Computed values

Calculations on a C atom (in C4F6; bonded to 2 C and F) of reacted hexafluorobutadiene (turned into C5H3F6 (with CH3 from the slab, on Si)) on α-cristobalite SiO2(101) with 4.9 Si-CH3 per nm² (coverage 0.61 per nm²) with PBEsol ΔSCF on r2SCAN+rVV10 geometries (remark: its lab check passed, but had no case like this; other products may be lower) yield an EB(C 1s) (adsorbate-free surface E_vac = 0, calibrated to one experimental line) of 292.51 eV.